Computed values

1. cubic MgZr3N (magnesium zirconium nitride) (Pm-3m): DFT (LDA) Voigt-Reuss-Hill Poisson ratio ν_VRH 0.271, polycrystalline P-wave velocity 6.476 km/s, transverse sound velocity vt of the polycrystalline aggregate 3.631 km/s, Debye temperature derived from elastic moduli 462.9 K
2. cubic SrGeBr6 (Fm-3m): hybrid DFT (HSE06) Voigt-Reuss-Hill Poisson ratio ν_VRH 0.363